DFT results

Within HSE06 on r²SCAN+rVV10 geometries, polar orthorhombic (Pca21) HfO2 ((111) film at 0% biaxial strain, uniform polarization reversal with the polar and spacer layers swapping roles) (remark: another path to the same state is lower) is found to have a calculated bandgap (at the transition state) of 6.5 eV. O-deficient, La-doped monoclinic Hf0.5Zr0.5O2 (P21/c), 6.25% of cation sites holding La and 1.56% of O sites empty for charge neutrality (clamped to the polar phase's (001) plane at 0% biaxial strain, in its own lowest orientation, one quasi-random Hf15Zr15La2O63 cell) was studied in r²SCAN+rVV10 (remark: not checked against measurements), where its calculated bandgap (counting any defect levels) equals 4.0 eV. Within HSE06 on r²SCAN+rVV10 geometries, rock salt GaN with Mg on 4.17% of the cation sites and Ti on 4.17% of the cation sites (stress-free, one quasi-random Ga44Mg2Ti2N48 cell) (remark: this method missed its lab check) is found to have a calculated bandgap (counting any defect levels) of 2.1 eV. Within HSE06 on r²SCAN+rVV10 geometries, perovskite-structured BaTiO3 ((110) film at 0% biaxial strain, space group R3m) (remark: not checked against measurements) is found to have a calculated bandgap of 3.9 eV.